{"formula": "ordered Sn0.5Si0.5O2", "sg": "P2221, No. 17", "xc": "rigid-ion Morse (force field)", "volume [Å³/atom]": 22.1}